Calculated properties

[rev-vdW-DF2] α-cristobalite SiO2(101) with 4.9 single silanols per nm², band of the skeletal bend at N bonded to two C and Mo (mixed with the skeletal bend at Mo bonded to three N and O; torsion of CH3 bonded to N; one mode per cell) at the reacting site after the step O-H* + Mo(NMe2)4 → O-Mo(NMe2)3* + HNMe2, 1.6 nm² cell (remark: not checked against measurements; the product may have lower forms; less sure, as it couples to atoms that were held): infrared intensity per cell for polarization perpendicular to the surface = 4.4 km/mol